Simulation summary

Task: estimate the r2SCAN+rVV10 with HSE06 band edges result for R-3m Bi2Te3(0001) on Cmc21 Cs2S3(110).
Answer: valence offset (film less substrate) -0.178 eV and conduction offset (film less substrate) -2.33 eV

Q: What does r2SCAN+rVV10 with HSE06 band edges give for F-43m AlP(111)A on Pnma YCuS2(001)?
A: The valence offset (film less substrate) is 1.00 eV and the conduction offset (film less substrate) is 0.616 eV.

Q: What does r2SCAN+rVV10 with HSE06 band edges give for the tetragonal InGaP2 (100) [zincblende (110)]/tetragonal Ba2ZrO4 (001) interface?
A: The valence offset (film less substrate) is 1.54 eV and the conduction offset (film less substrate) is -1.29 eV.

Q: What does r2SCAN+rVV10 with HSE06 band edges give for the orthorhombic molybdenum trioxide (100)/trigonal Hf2N2S (0001) interface?
A: The valence offset (film less substrate) is -2.13 eV and the conduction offset (film less substrate) is -0.679 eV.

Q: What does r2SCAN+rVV10 with HSE06 band edges give for the fluorite thorium dioxide (111)/cubic gallium arsenide (111)A interface, coincidence cell 3?
A: The valence offset (film less substrate) is -3.55 eV and the conduction offset (film less substrate) is 1.17 eV.

Task: estimate the r2SCAN+rVV10 with HSE06 band edges result for the M'-GdTaO4 (11-1)/hexagonal zinc sulfide (10-10) [4H polytype] interface (remark: 4f levels left out).
Answer: valence offset (film less substrate) -2.02 eV and conduction offset (film less substrate) 0.139 eV

Q: What does r2SCAN+rVV10 with HSE06 band edges give for the trigonal Ho2O2Se (0001)/hexagonal silicon nitride (0001) interface (remark: 4f levels left out)?
A: The valence offset (film less substrate) is 0.00914 eV and the conduction offset (film less substrate) is -2.82 eV.

Q: What does r2SCAN+rVV10 with HSE06 band edges give for the cubic lead sulfide (111)/indium monoselenide (0001) [P-6m2] interface?
A: The valence offset (film less substrate) is 1.29 eV and the conduction offset (film less substrate) is 0.631 eV.

Q: What does r2SCAN+rVV10 with HSE06 band edges give for R-3 MgPSe3(0001) on Fm-3m CaF2(111)?
A: The valence offset (film less substrate) is 2.81 eV and the conduction offset (film less substrate) is -3.68 eV.

Task: estimate the r2SCAN+rVV10 with HSE06 band edges result for P4/nmm NdOBr(001) on Fm-3m CaS(100) (remark: 4f levels left out).
Answer: valence offset (film less substrate) -2.16 eV and conduction offset (film less substrate) -0.0599 eV

Task: estimate the r2SCAN+rVV10 with HSE06 band edges result for the tetragonal calcium molybdate (112)/hexagonal magnesium telluride (10-10) interface.
Answer: valence offset (film less substrate) -3.25 eV and conduction offset (film less substrate) -1.54 eV

Q: What does r2SCAN+rVV10 with HSE06 band edges give for the rhombohedral indium monoselenide (0001)/rhombohedral La4Ti3O12 (01-12) interface?
A: The valence offset (film less substrate) is 0.0325 eV and the conduction offset (film less substrate) is -3.34 eV.

Q: What does r2SCAN+rVV10 with HSE06 band edges give for F-43m SiGe(110) on Fm-3m RbI(100)?
A: The valence offset (film less substrate) is 1.69 eV and the conduction offset (film less substrate) is -1.90 eV.

Q: What does r2SCAN+rVV10 with HSE06 band edges give for the orthorhombic bismuth vanadate (010)/tetragonal hafnium oxide (001) interface?
A: The valence offset (film less substrate) is 0.452 eV and the conduction offset (film less substrate) is -2.30 eV.

Task: estimate the r2SCAN+rVV10 with HSE06 band edges result for the cubic magnesium sulfide (100)/monoclinic strontium metasilicate (11-1) interface.
Answer: valence offset (film less substrate) 2.40 eV and conduction offset (film less substrate) -0.221 eV

Task: estimate the r2SCAN+rVV10 with HSE06 band edges result for the rhombohedral KSmS2 (0001)/cubic gallium arsenide (111)B interface, coincidence cell 2 (remark: 4f levels left out).
Answer: valence offset (film less substrate) -1.32 eV and conduction offset (film less substrate) 0.462 eV